{"compound": "monoclinic ordered SnS₁.₅Se₀.₅", "space_group": "No. 12", "system": "nanosheet, layer number N = 1", "method": "DFT-LDA", "VBM depth below vacuum [eV]": 6.3}
{"compound": "RbS₂Sc", "system": "thin (112̄0)-oriented layer, around 10 angstroms thick, outermost rubidium swapped out for potassium", "method": "DFT-LDA", "VBM depth below vacuum [eV]": 4.6}
{"compound": "Br₂LuS₂Sc", "system": "nanosheet", "method": "DFT (PBEsol)", "remark": "doubtful", "VBM depth below vacuum [eV]": 6.7}
{"compound": "BaCu2Sb2Se6", "space_group": "P-1", "system": "(010) surface, 13.6 Å film", "method": "r2SCAN meta-GGA", "VBM depth below vacuum [eV]": 5.4}
{"compound": "CaSb", "space_group": "P63/mmc", "system": "(10-10) surface, 8.2 Å film", "method": "HSE06 hybrid DFT", "VBM depth below vacuum [eV]": 3.1}
{"compound": "(001)-oriented monoclinic AlLiO₆Si₂ surface", "space_group": "No. 15", "system": "4.9 Å thick film", "method": "DFT (PBEsol)", "VBM depth below vacuum [eV]": 6.3}
{"compound": "BiBrSe", "system": "S_Se defect in a sheet, site fraction 1/12", "method": "HISS", "remark": "doubtful", "VBM depth below vacuum [eV]": 7.0}
{"compound": "BeGeN2", "space_group": "I-42d", "system": "(110) surface, 8.9 Å film", "method": "HSE06 hybrid DFT", "VBM depth below vacuum [eV]": 6.7}
{"compound": "(010)-oriented orthorhombic AgCs₂NbS₄ surface", "space_group": "No. 70", "system": "7.0 Å thick film", "method": "r2SCAN meta-GGA", "VBM depth below vacuum [eV]": 4.8}
{"compound": "ClCoF", "system": "nanosheet", "method": "r2SCAN meta-GGA", "remark": "doubtful: it relaxed to a cell whose proportions differ from the given one's by over 8%", "VBM depth below vacuum [eV]": 6.6}
{"compound": "Hf₂PtSe₄Te₂", "system": "Pt_Se⁰ defect (site 3 of 4) in a sheet, cell size N_atoms = 27", "method": "r2SCAN meta-GGA", "VBM depth below vacuum [eV]": 5.0}
{"compound": "(101)-oriented tetragonal Ge surface", "space_group": "No. 136", "system": "9.7 Å thick hydrogen-passivated film", "method": "rev-vdW-DF2", "VBM depth below vacuum [eV]": 5.2}